First-principles data

| Crystal | Case | Method | Remark | Result |
|---|---|---|---|---|
| a-InGaO (In:Ga = 3:1) | O atom (neighbours In at 2.10 Å (which has 6 O), In at 2.13 Å (5 O), In at 2.20 Å (6 O), In at 2.48 Å (6 O); 2.49 Å from the defect) at interstitial H (charge -1; as H on metal; nearest metals In at 1.8 Å, In at 2.0 Å, Ga at 2.8 Å, In at 3.0 Å and Ga at 3.7 Å) | HSE06 on r²SCAN geometries | such values missed their lab check; a learned potential made the glass; usually not the lowest form at this charge | ¹⁷O NMR quadrupolar coupling parameter C_Q 3.40 MHz; EFG asymmetry parameter η 0.66 |
| amorphous InGaZnO4 of low density (5.24 g/cm³) | O atom (bonded to 1 In and 2 Ga; 3.11 Å from the defect) (the higher in coupling of 2 such) at an O vacancy (charge 0; the missing O was bonded to 2 In and 1 Ga; nearest metals In at 2.4 Å, In at 2.5 Å, Ga at 3.1 Å, Ga at 3.4 Å and In at 3.5 Å) | HSE06 on r²SCAN geometries | such values missed their lab check; a learned potential made the glass | ¹⁷O NMR quadrupolar coupling parameter C_Q 5.78 MHz |